Sr3Mn2O8 in R-3m, No. 166; r2SCAN+U; net moment 0.00 μB per atom
Rb3AcBi2S6 in C2/m, No. 12; r2SCAN shifted to the HSE06 gap + spin-orbit coupling; refractive index at 589 nm (perpendicular to the ab plane) 2.66; refractive index at 589 nm (along b) 2.97; refractive index at 589 nm (along a) 2.98
ZnMn2GaO6 in P1, No. 1; r2SCAN+U; bulk modulus 200 GPa
C5H16N2O11S2U in P-1, No. 2; r2SCAN+rVV10; electrons per atom (filled shells, N 2p) 3.5; band centre from the valence band top (filled shells, N 2p) -7.08 eV; electrons per atom (filled shells, H 1s) 0.6; band centre from the valence band top (filled shells, H 1s) -5.61 eV; electrons per atom (filled shells, U 6d) 1.7; band centre from the valence band top (filled shells, U 6d) -3.77 eV